crystal; system; method; remark; shortest N–O bond length to the surface [Å]; max. N-O bond length (adsorbate-substrate) [Å]; vertical position with respect to the top non-H surface atom prior to adsorption [Å]
pristine am-InGaZnO₄ surface; N atom (bonded to 2 O of the surface) of reacted NF3 (split into NO (with O from the slab, on O), F (on In and Zn) and 2 × F (on Ga)), surface concentration Γ = 0.86 nm⁻²; r²SCAN+rVV10; "one small patch, and a learned potential made the glass; other products may be lower"; 1.14; 1.56; -0.1